Calculated properties

Crystal	Space group	Method	Remark	Total magnetic moment per atom [μB per atom]
Al₅Co₆Ge	Cmmm	r2SCAN	-	0.00
AlB₂CoO₆	R3̄	r2SCAN+U	-	0.00
LaNiSn₂	Cmcm	r2SCAN	-	0.00
Au₂I₆Te	C2/c	r2SCAN+rVV10	-	0.00
Al₂C₂Tb	P3̄m1	r2SCAN	4f moments left out	0.00
ordered Sn₀.₅Ge₀.₅Te₀.₅S₀.₅	R3m	HSE06+D3	-	0.00
Li6C3Cl2	P21/c	HSE06	-	0.00
AuGeP	R3m	r2SCAN	-	0.00